First-principles data

With HSE, we obtain for W on Ga's site with added H near the interface of amorphous Al2O3 on β-Ga2O3(-201) (2.3 Å into the β-Ga2O3 from interface 1) (remark: one site in one model; the passivant doesn't stay bonded at the defect; its depth differs with its charge; not checked against measurements) a transition level above valence band of β-Ga2O3 (+4/+3) of 2.34 eV and a transition level above valence band of β-Ga2O3 (+3/+2) of 3.10 eV.